At the r2SCAN level, Sn4SiCGe4 (P1) shows a formation energy of 0.21 eV/atom.
According to TPSS, LiBi intermetallic (Pm-3m) has a formation energy of -0.40 eV/atom.
At the PET-OMAD-S (machine-learned potential) level, Ge2SSe (P4/mmm) shows a formation energy of -0.25 eV/atom.
According to LDA, Cu5Hg2Al intermetallic (I4/mmm) has a formation energy of -0.02 eV/atom.
According to HSE06, Pd3Ni2AgIn2 intermetallic (R3m) has a formation energy of -0.28 eV/atom.
According to AM05, Mg2ScWO6 (C2/m) (remark: doubtful: it includes the strain energy of another functional's geometry) has a formation energy of -2.62 eV/atom.
At the MACE-MPA-0 (machine-learned potential) level, vanadium digermanide (Pnma) shows a formation energy of -0.12 eV/atom.
According to PBEsol, PdCuSn4 (P4/mmm) has a formation energy of -0.22 eV/atom.
According to LDA, Fe4CoRh intermetallic (F-43m) (remark: doubtful: it includes the strain energy of another functional's geometry) has a formation energy of 0.24 eV/atom.
At the SevenNet-l3i5+D3(BJ) (machine-learned potential) level, C4H6Cl10Ge4 (P-1) shows a formation energy of -0.61 eV/atom.
At the rVV10 level, C6H14N4O4S2 (P-1) shows a formation energy of -0.44 eV/atom.
At the HSE06 level, barium zirconium titanium oxide (Ba3ZrTi2O9) (P-3m1) (remark: doubtful: it includes the strain energy of another functional's geometry) shows a formation energy of -3.34 eV/atom.
At the r²SCAN+SOC level, lutetium gold telluride (LuAuTe2) (R-3m) shows a formation energy of -0.71 eV/atom.
According to HSE06, Cd8Al intermetallic (I4/mmm) has a formation energy of 0.05 eV/atom.
According to r2SCAN, calcium lead titanium oxide (CaPbTi2O6) (Amm2) has a formation energy of -3.00 eV/atom.
At the MACE-MPA-0 (machine-learned potential) level, potassium indium bismuth bromide (K2InBiBr6) (R3) shows a formation energy of -1.32 eV/atom.
At the r²SCAN+rVV10 level, barium hafnium titanium oxide (Ba4Hf3TiO11) (P4mm) (remark: doubtful: it includes the strain energy of another functional's geometry) shows a formation energy of -3.50 eV/atom.
According to r2SCAN, Nb2Au4Cd3 intermetallic (P-3m1) has a formation energy of 0.00 eV/atom.
According to PBEsol, Ni2Ti3Cu3Al2 intermetallic (Pm) (remark: doubtful: it relaxed to a cell whose proportions differ from the given one's by over 8%) has a formation energy of -0.22 eV/atom.
At the r2SCAN level, copper germanide (Cu5Ge) (C2/m) shows a formation energy of 0.01 eV/atom.
According to r2SCAN, lanthanum chromium selenide (LaCr4Se8) (R-3m) (ferromagnetic order) has a formation energy of -1.06 eV/atom.
At the rSCAN level, Cd2Sn2AsSb3 (C2) (remark: doubtful: it includes the strain energy of another functional's geometry) shows a formation energy of -0.11 eV/atom.
At the r²SCAN+rVV10 level, dicobalt arsenide (I4/mmm) shows a formation energy of -0.01 eV/atom. Experiment gives Co2As (phase not stated) a formation enthalpy of -13.5 kcal/mol (298 K).
According to r2SCAN, Ni3Ag3Ga2 (Pmmm) has a formation energy of 0.00 eV/atom.